DFT results

With r²SCAN, we obtain for the N dopant at the O site of amorphous In-Zn-O with cation ratio In:Zn = 5:1 (remark: a learned potential made the glass; not checked against measurements, and a related check on crystals missed) a σ of ε(+1/-1) over sites of 0.29 eV and a site-to-site spread (1σ) in the (+1/-1) defect level position above Ev of 0.37 eV.
With DD-PBE0, we obtain for an O vacancy holding two H in amorphous In-Ga-Zn oxide (In:Ga:Zn = 4:1:1) (remark: a learned potential made the glass; not checked against measurements) a σ of ε(+2/0) over sites of 0.23 eV and a standard deviation over sites of the transition level ε(+2/0), including any exothermic hop at each charge of 0.20 eV.
With HISS, we obtain for Cl_O in low-density a-InGaZnO4 (5.53 g/cm³) (remark: a learned potential made the glass; not checked against measurements; some of its traps are shallow in r2SCAN, and may ionise in a larger cell) a σ of ε(+1/-1) over sites of 0.13 eV.
Calculations on an O vacancy holding two H in amorphous Ga-Zn oxide (Ga:Zn = 5:1) with HSE06 (relaxed in HSE06) (remark: a learned potential made the glass; not checked against measurements; the RPA puts such levels lower in energy) yield a σ of ε(+2/0) over sites of 0.24 eV and a standard deviation over sites of the transition level ε(+2/0), including any exothermic hop at each charge of 0.31 eV.
With HSE06 (relaxed in HSE06), we obtain for F on O's site in amorphous In-Ga-Zn oxide (In:Ga:Zn = 2:1:2) (remark: a learned potential made the glass; not checked against measurements; some sites trap no further electrons; some of its traps are shallow in r2SCAN, and may ionise in a larger cell) a σ of ε(+1/-1) over sites of 0.29 eV.
With HISS, we obtain for H_O (one H on an O site) in amorphous In-Ga-Zn oxide with In:Ga:Zn = 1:2:1 (remark: a learned potential made the glass; not checked against measurements; some of its traps are shallow in r2SCAN, and may ionise in a larger cell) a σ of ε(+1/-1) over sites of 0.34 eV and a standard deviation over sites of the transition level ε(+1/-1), including any exothermic hop at each charge of 0.31 eV.
Calculations on oxygen vacancy (V_O) in amorphous indium gallium oxide with In:Ga = 1:2 with HISS (remark: a learned potential made the glass; not checked against measurements; some of its traps are shallow in r2SCAN, and may ionise in a larger cell) yield a σ of ε(+2/0) over sites of 0.52 eV, a standard deviation over sites of the transition level ε(+2/0), including any exothermic hop at each charge of 0.42 eV and a SD over sites of the +2/0 charge transition level, without a site change between charge states of 0.43 eV.
With DD-PBE0, we obtain for O_i in a-In-Ga-Zn-O (In:Ga:Zn = 5:1:3) (remark: a learned potential made the glass; not checked against measurements, and a related check on crystals missed) a σ of ε(0/-2) over sites of 0.13 eV and a site-to-site spread (1σ) in the (0/-2) defect level position above Ev of 0.15 eV.
Calculations on F on O's site in amorphous In-Zn oxide (In:Zn = 1:5) with HISS (remark: a learned potential made the glass; not checked against measurements; some of its traps are shallow in r2SCAN, and may ionise in a larger cell) yield a σ of ε(+1/-1) over sites of 0.31 eV.
With HISS, we obtain for two H trapped at one O vacancy in amorphous In–Ga–Zn–O with an In:Ga:Zn cation ratio of 1:3:6 (remark: a learned potential made the glass; not checked against measurements) a σ of ε(+2/0) over sites of 0.16 eV and a standard deviation over sites of the transition level ε(+2/0), including any exothermic hop at each charge of 0.16 eV.
With HISS, we obtain for O_i in a-In-Ga-Zn-O (In:Ga:Zn = 5:1:6) (remark: a learned potential made the glass; not checked against measurements, and a related check on crystals missed) a σ of ε(0/-2) over sites of 0.22 eV and a site-to-site spread (1σ) in the (0/-2) defect level position above Ev of 0.22 eV.
Calculations on H_i in a-In-Ga-Zn-O (In:Ga:Zn = 3:2:1) with r²SCAN (remark: a learned potential made the glass; not checked against measurements; the RPA puts such levels lower in energy) yield a standard deviation across defect sites of the +1/-1 thermodynamic transition level (non-hydride configurations excluded at charge -1) of 0.16 eV.